Formula	Space group	System	Functional	Remark	Result
Hf1 N1	No. 225	Bi diffusion via vacancies, on N's site, paired with a vacancy of N	DFT (r2SCAN)	this method missed its lab check	diffusion activation energy at constant vacancy concentration 2.68 eV
Ge(100)-2×1 surface saturated with H–Ge–Ge–OH dimers, all oriented the same way within a row	-	surface Ge atom (bonded to 3 Ge, and to O of the adsorbate; 2.8 Å below the adsorbate-free surface's top heavy atom) beside reacted O3 (split into O (on Ge) and O2 (on Ge)), coverage 0.78 per nm²	r²SCAN on r²SCAN+rVV10 geometries	other products may be lower	Bader charge on Ge in the ground state 0.65 e; Bader charge on Ge in the core-hole state, including the charge of the hole 0.42 e
Co	No. 194	in hydrostatic tension	DFT (PBEsol)	past the first instability in PBEsol	d_min(Co–Co) at peak stress (neighbor pairs of the unstrained lattice) 2.79 Å; d_max(Co–Co) at peak stress over the neighbour pairs of the undeformed lattice 2.80 Å
pristine (110) surface of rutile SnO2	-	ordered monolayer of the alcohol C4H10O (R-OH → RO* + H*, R = butyl, H* on a surface anion), 4.66 molecules per nm², 2 per cell	rev-vdW-DF2	this kind of calculation missed its lab check; sensitive to the slab's thickness; protons moved, so the layer isn't quite the equation's product	film thickness from the topmost atom of the uncoated substrate to the topmost atom of the monolayer, ignoring hydrogen 5.0 Å